Q: What does PBEsol on HSE06 geometries give for an O vacancy with added S (charge +4; 1.3 Å into the amorphous In3GaZn2O8 from the interface; nearest its centre are S at 0.0 Å, O at 1.6 Å and O at 1.7 Å) in a stack of amorphous Al2O3 on amorphous In3GaZn2O8 (remark: atoms' shifts narrowly missed their lab check; one small model of the interface; includes a wider rearrangement of the stack; atoms move off their sites; the passivant doesn't stay bonded at the defect)?
A: The initial-state Al 2p binding-energy shift caused by the defect (one atom 3.0 Å from the defect's centre) is 0.91 eV, the initial-state O 1s binding-energy shift caused by the defect (one atom 3.1 Å from the defect's centre, the lower in value of 2 sorts there) is 0.75 eV, the initial-state O 1s binding-energy shift caused by the defect (one atom 3.1 Å from the defect's centre, the higher in value of 2 sorts there) is 0.91 eV, the initial-state O 1s binding-energy shift caused by the defect (one atom 3.3 Å from the defect's centre) is 0.88 eV, the initial-state Ga 2p binding-energy shift caused by the defect (one atom 3.3 Å from the defect's centre) is 0.77 eV and the initial-state Al 2p binding-energy shift caused by the defect (one atom 3.4 Å from the defect's centre) is 0.74 eV.

Task: estimate the PBEsol on HSE06 geometries result for interstitial O (charge 0; 2.3 Å into the amorphous Al2O3 from the interface; nearest its centre are O at 0.0 Å, O at 1.5 Å and Al at 1.9 Å) in a stack of non-crystalline Al2O3 layer over a non-crystalline InGaZnO4 underlayer (remark: atoms' shifts narrowly missed their lab check; one small model of the interface; includes a wider rearrangement of the stack; atoms move off their sites).
Answer: initial-state Al 2p binding-energy shift caused by the defect (one atom 2.8 Å from the defect's centre) 0.24 eV, initial-state O 1s binding-energy shift caused by the defect (one atom 2.8 Å from the defect's centre, the lower in value of 2 sorts there) 0.43 eV, initial-state O 1s binding-energy shift caused by the defect (one atom 2.8 Å from the defect's centre, the higher in value of 2 sorts there) 0.80 eV, initial-state O 1s binding-energy shift caused by the defect (one atom 2.9 Å from the defect's centre) 0.33 eV, initial-state O 1s binding-energy shift caused by the defect (one atom 3.0 Å from the defect's centre, the lower in value of 2 sorts there) 0.02 eV and initial-state O 1s binding-energy shift caused by the defect (one atom 3.0 Å from the defect's centre, the higher in value of 2 sorts there) 0.28 eV